{"formula": "Ca3Ge5", "sg": "P-62m, hexagonal", "xc": "r²SCAN", "density of states at the Fermi level [per eV per atom]": 0.36}
{"formula": "MnRu5Ta6", "sg": "Immm, orthorhombic", "xc": "r²SCAN", "computed E_gap with SO coupling [eV]": 0.00}
{"formula": "dissakisite Al2CaHLaMgO13Si3", "xc": "r²SCAN", "bulk modulus B [GPa]": 135}
{"formula": "Au3Ca2", "sg": "Cmcm, orthorhombic", "xc": "r²SCAN", "⟨q_Bader⟩(Ca) [e]": 1.44, "⟨q_Bader⟩(Au) [e]": -0.96}
{"formula": "Ag2Se", "sg": "P212121, orthorhombic", "xc": "r²SCAN", "principal EFG component Vzz at the Se site [×10²¹ V/m²]": -4.47, "electric field gradient asymmetry η at the selenium nucleus": 0.81}
{"formula": "LaScSe3", "sg": "Pnma", "xc": "r2SCAN+rVV10", "second-order elastic constant C11 [GPa]": 87.2, "second-order elastic constant C12 [GPa]": 55.1, "second-order elastic constant C13 [GPa]": 50.4, "second-order elastic constant C22 [GPa]": 125, "second-order elastic constant C23 [GPa]": 49.8, "second-order elastic constant C33 [GPa]": 127}
{"formula": "Co2FeGa", "sg": "P4/mmm, tetragonal", "xc": "r²SCAN", "3d-projected local density of states at the Fermi level per eV per cobalt atom": 0.28, "3d-projected local density of states at the Fermi level per eV per iron atom": 0.10, "4s-projected local density of states at the Fermi level per eV per gallium atom": 0.022, "4p-projected local density of states at the Fermi level per eV per gallium atom": 0.12}
{"formula": "Au3Ba4In", "sg": "Pmm2, orthorhombic", "xc": "r²SCAN", "reflectivity (450 nm) [%]": 32, "reflectivity (550 nm) [%]": 45, "reflectivity (633 nm) [%]": 54, "reflectivity (650 nm) [%]": 55}
{"formula": "Mn2Pd5Pt5", "sg": "C2/m, monoclinic", "xc": "r²SCAN", "computed band gap [eV]": 0.00}
{"formula": "La2RuB10", "sg": "Pbam", "xc": "r²SCAN", "second-order elastic constant C11 [GPa]": 381, "second-order elastic constant C12 [GPa]": 132, "second-order elastic constant C13 [GPa]": 51.0, "second-order elastic constant C22 [GPa]": 380, "second-order elastic constant C23 [GPa]": 53.1, "second-order elastic constant C33 [GPa]": 443}
{"formula": "Cl6LiMoTl", "sg": "C2, monoclinic", "xc": "r2SCAN+U+rVV10", "average Bader volume of Li [Å3]": 3.5, "average Bader volume of Tl [Å3]": 31.8, "average Bader volume of Mo [Å3]": 12.5, "average Bader volume of Cl [Å3]": 31.2}
{"formula": "Cs3UF7", "sg": "Cm", "xc": "r2SCAN+U shifted to the HSE06 gap", "refractive index extrapolated to infinite wavelength": 1.49, "ε_inf": 2.21, "refractive index at a wavelength of 589 nm": 1.50, "long-wavelength birefringence": 0.011, "birefringence Δn at 589 nm": 0.011, "Abbe coefficient": 75}
{"formula": "Ca5In6Y", "sg": "Immm, orthorhombic", "xc": "r²SCAN", "volume per atom [Å³ per atom]": 27.9}
{"formula": "Al2BaS6Si", "sg": "P1, triclinic", "xc": "r2SCAN with spin–orbit coupling", "valence-band spin splitting Δv [meV]": 7, "conduction-band spin splitting Δc [meV]": 0.00}
{"formula": "Ba4SrMg", "sg": "P4/mmm", "xc": "r²SCAN", "magnetic moment at the Mg site [μ_B]": 0.14}
{"formula": "CrOSe2Y", "sg": "C2/m, monoclinic", "xc": "HSE", "computed band gap [eV]": 0.37}
{"formula": "Cs2PbIBrCl2", "sg": "I4mm", "xc": "r2SCAN+rVV10", "volume per atom [Å³ per atom]": 41.6}
{"formula": "Na3LiHf2O6", "sg": "C2/m", "xc": "r²SCAN", "modulus of the hafnium nuclear quadrupole coupling e²Qq/h [MHz]": 827, "highest-frequency Hf NQR line [MHz]": 177}
{"formula": "YAlSe3", "sg": "Cm", "xc": "HSE", "computed minimum direct band gap [eV]": 2.23, "computed E_gap with SO coupling [eV]": 2.12}
{"formula": "Tl2MgSn2S6", "sg": "C2/m", "xc": "r2SCAN+rVV10", "⟨q_Bader⟩(Tl) [e]": 0.64, "⟨q_Bader⟩(Mg) [e]": 1.70, "⟨q_Bader⟩(Sn) [e]": 1.70, "⟨q_Bader⟩(S) [e]": -1.06}
{"formula": "CaIrInSn", "sg": "C2/m", "xc": "r²SCAN", "ε2^inter(0.5 eV)": 39, "ε2^inter(0.75 eV)": 35, "ε2^inter(1 eV)": 21, "ε2^inter(1.25 eV)": 17, "ε2^inter(1.5 eV)": 21, "ε2^inter(2 eV)": 13}
{"formula": "zinc blende LaN", "xc": "r2SCAN shifted to the HSE06 gap", "α at 589 nm (direct transitions only) [per μm]": 0.00, "ideal PCE at 0.5 μm absorber thickness (direct transitions only) [%]": 1.8}
{"formula": "Cr2O12P3", "sg": "R-3, rhombohedral", "xc": "HSE", "computed band gap [eV]": 0.64}
{"formula": "C6H5N3O3", "sg": "P21/c, monoclinic", "xc": "r2SCAN+rVV10 shifted to the HSE06 gap", "direct absorption onset at α = 1 μm⁻¹ [eV]": 3.85, "computed E_onset − Eg [eV]": 0.04, "direct absorption onset at α = 10 μm⁻¹ [eV]": 4.86, "α at 589 nm (direct transitions only) [per μm]": 0.00, "ideal PCE at 0.5 μm absorber thickness (direct transitions only) [%]": 0.2}